PET-OMat-S (machine-learned potential) gives Ti₁₀Zn₈AlGa (I4/mmm, tetragonal) a Hill shear modulus of 44.27 GPa, a Young's modulus (Voigt–Reuss–Hill average) of 116.3 GPa, a highest zone-center phonon frequency of the computed cell of 315.4 cm-1, a Ti₅Zn₄Al–Ti₅Zn₄Ga mixing energy (P4/mmm endmembers as reference) of -0.082 meV atom⁻¹, a Poisson's ratio ν_H in the Hill approximation of 0.314 and a longitudinal wave velocity of the polycrystalline aggregate of 5.289 km/s.
PET-OMat-S (machine-learned potential) predicts that SrPd₄In₆ (I4̄2m, tetragonal) has a Hill shear modulus of 28.49 GPa, a Young's modulus (Voigt–Reuss–Hill average) of 75.45 GPa, an elastic constant C11 of 115.1 GPa, an elastic constant C12 of 43.11 GPa, an elastic constant C13 of 50.50 GPa and an elastic constant C33 of 127.3 GPa.
EAM (force field) gives Ti₂Ta (P6/mmm, hexagonal) a Hill shear modulus of 32.90 GPa, a Young's modulus (Voigt–Reuss–Hill average) of 90.47 GPa, an elastic constant C11 of 185.0 GPa, an elastic constant C12 of 108.2 GPa, an elastic constant C13 of 60.29 GPa and an elastic constant C33 of 257.8 GPa.
MACE-MPA-0 (machine-learned potential) gives ZrPt₇Ge₂ (I4/mmm, tetragonal) a Hill shear modulus of 58.77 GPa, a Young's modulus (Voigt–Reuss–Hill average) of 160.1 GPa, an elastic constant C11 of 267.5 GPa, an elastic constant C12 of 176.8 GPa, an elastic constant C13 of 157.8 GPa and an elastic constant C33 of 228.6 GPa.
MACE-MPA-0 (machine-learned potential) gives Sc5C (R-3m) a Hill shear modulus of 34.33 GPa, a Young's modulus (Voigt–Reuss–Hill average) of 85.93 GPa, an elastic constant C11 of 137.1 GPa, an elastic constant C12 of 43.33 GPa, an elastic constant C13 of 23.52 GPa and an elastic constant C33 of 84.63 GPa.
MACE-MPA-0 (machine-learned potential) predicts that ZrNbMn₂ (P4/mmm, tetragonal) has a Hill shear modulus of 65.88 GPa, a Young's modulus (Voigt–Reuss–Hill average) of 174.8 GPa, an elastic constant C11 of 318.2 GPa, an elastic constant C12 of 97.41 GPa, an elastic constant C13 of 103.4 GPa and an elastic constant C33 of 271.1 GPa.
DFT (r2SCAN) gives rock-salt calcium telluride a Hill shear modulus of 26.43 GPa, a Young's modulus (Voigt–Reuss–Hill average) of 65.04 GPa, an elastic constant C11 of 90.98 GPa, an elastic constant C12 of 14.84 GPa, an elastic constant C44 of 20.63 GPa and a Poisson's ratio ν_H in the Hill approximation of 0.231.
PET-OMat-S (machine-learned potential) predicts that Sc₄Co₂Au (R3̄m, rhombohedral) has a Hill shear modulus of 31.17 GPa, a Young's modulus (Voigt–Reuss–Hill average) of 83.99 GPa, an elastic constant C11 of 128.8 GPa, an elastic constant C12 of 79.03 GPa, an elastic constant C13 of 71.16 GPa and an elastic constant C33 of 124.7 GPa.